Within HSE06 on r2SCAN geometries, an In atom (neighbours O at 2.03, 2.10, 2.13, 2.24 and 2.25 Å; nearest metal Ga at 3.04 Å; 2.37 Å from the defect) at an O vacancy (charge +1; the missing O was bonded to 3 In and 1 Zn; nearest metals Zn at 1.8 Å, In at 2.2 Å, In at 2.4 Å, In at 2.5 Å and Zn at 3.0 Å) in a-InGaZnO4 (remark: not checked against measurements; a learned potential made the glass; this method's Ga and In couplings were 30 to 70% too small in two measured radicals; the isotropic part lacks core polarization; this form is never the stable one in HSE06) is found to have an isotropic hyperfine interaction with the indium-115 nucleus of 119 MHz, a smallest-magnitude principal value of the ¹¹⁵In hyperfine tensor of 111 MHz, a ¹¹⁵In hyperfine coupling tensor principal component (intermediate in magnitude) of 113 MHz and a strongest principal hyperfine coupling to the indium-115 nucleus of 132 MHz.